First-principles data

TiSe (titanium(II) selenide) (space group Pnma, No. 62), (001) facet, 12.5 Å thick film by LDA (remark: doubtful: it includes the strain energy of another functional's geometry) -> specific surface energy 1.4 J/m2